| Formula | System | Functional | Remark | Smallest-magnitude principal value of the ²⁹Si hyperfine tensor [MHz] | Intermediate-magnitude principal value of the ²⁹Si hyperfine tensor [MHz] | Largest-magnitude principal value of the ²⁹Si hyperfine tensor [MHz] |
|---|---|---|---|---|---|---|
| Si | In_{Si}–Va_{Si} center, charge -1, spin 1, about D3d symmetry, nucleus: Si with 4 Si at 2.36 to 2.38 Å, 3.94 Å from the atom with the most spin, mean of 6 alike | HSE06 | the isotropic part lacks core polarization | -4.14 | -4.25 | -6.96 |